1. gaseous InCl2(NMe3), name: dichloro(trimethylamine)indium: G0W0@ωB97X-D3(BJ)//ωB97X-D3(BJ) (remark: not checked against measurements) ionization energy of occupied level 7, counted from the highest, degenerate levels grouped 11.3 eV, ionization energy of occupied level 8, counted from the highest, degenerate levels grouped 11.8 eV, ionization energy of occupied level 9, counted from the highest, degenerate levels grouped 13.3 eV, ionization energy of occupied level 10, counted from the highest, degenerate levels grouped 13.8 eV, ionization energy of occupied level 11, counted from the highest, degenerate levels grouped 14.1 eV, ionization energy of occupied level 12, counted from the highest, degenerate levels grouped 14.4 eV